Computed values

| Formula | Case | Theory | Remark | Solution energy (against bulk Nb) [eV] |
|---|---|---|---|---|
| single interstitial Nb atom in a-TiN | relaxed from the largest voids, mean over sites | PBEsol on r2SCAN geometries | not checked against measurements; a learned potential made the glass; the glass settled further at some sites | 0.09 |